Simulation summary

Compound	Case	Theory	Remark	Result
non-crystalline In–Ga–Zn oxide with [In]:[Ga]:[Zn] = 1:1:4	O atom (bonded to 2 In and 2 Zn; 2.88 Å from the defect) at an O vacancy (charge 0; the missing O was bonded to 1 In, 1 Ga and 1 Zn; nearest metals In at 1.1 Å, Zn at 1.8 Å, Ga at 2.9 Å, Zn at 3.1 Å and Zn at 3.3 Å)	LAK on r2SCAN geometries	such values missed their lab check; a learned potential made the glass	¹⁷O quadrupole coupling constant (C_Q) 3.34 MHz
amorphous Si3N4 with 4.3 NH2 and 4.3 NH per nm²	reaction N-H* + HfCl4 → N-HfCl3* + HCl (first ligand exchange), 1.16 nm² cell	r2SCAN+rVV10	not checked against measurements; one patch of a glass that a learned potential made	adsorption energy of the reactant before it reacts (negative values mean binding) -2.07 eV